First-principles data

| Compound | Space group | Theory | Shear modulus [GPa] | Elastic modulus [GPa] | observed |
|---|---|---|---|---|---|
| orthorhombic Sc3Se4 (scandium selenide) | No. 65 | DFT-r2SCAN | 46 | 111 | - |
| rhombohedral Ba5Ti4Ge(BO3)10 | No. 148 | r2SCAN+rVV10 | 47 | 123 | - |
| gamma2-Mn5Al8 | - | DFT-r2SCAN | 62 | 150 | - |
| monoclinic RbTlFeCrVO5(PO4) | No. 12 | r2SCAN+U | 25 | 62 | - |
| trigonal Si2O3F2 | No. 150 | DFT-r2SCAN | 19 | 41 | - |
| tetragonal Co2MnAl intermetallic | No. 123 | DFT-r2SCAN | 112 | 276 | - |
| cubic Sr2Ta4H13 (strontium tantalum hydride) | No. 216 | DFT-r2SCAN | 66 | 165 | - |
| monoclinic Pt2MoO7 (platinum molybdenum oxide) | No. 14 | DFT-PBEsol | 82 | 210 | - |
| monoclinic TiO2 (titanium oxide) | No. 15 | DFT-r2SCAN | 9 | 26 | TiO2 (rutile, P42/mnm): Young's modulus = 277 GPa; TiO2 (tetragonal): shear modulus = 113 GPa (293 K, polycrystal average from single-crystal data) |
| monoclinic CoOF | No. 11 | r2SCAN+U+rVV10 | 43 | 106 | - |
| orthorhombic CaRhGa2 intermetallic | No. 63 | DFT-r2SCAN | 31 | 79 | - |
| rhombohedral Gd7Ni4Sb7 (gadolinium nickel antimonide) | No. 146 | DFT-r2SCAN | 48 | 120 | - |
| CsCl-type VTc | - | DFT-r2SCAN | 137 | 351 | - |
| tetragonal MnRhAl2 intermetallic | No. 123 | DFT-r2SCAN | 95 | 229 | - |
| cubic CuFeO2 (copper iron oxide) | No. 199 | r2SCAN+U | 14 | 35 | - |
| hexagonal MoMn2 intermetallic | No. 194 | DFT-r2SCAN | 102 | 232 | - |